Simulation summary

With r²SCAN, we obtain for Cs$_{3}$AuCl$_{2}$ in I4/mmm, #139 a theoretical E$_{g}$^dir of 2.982 eV.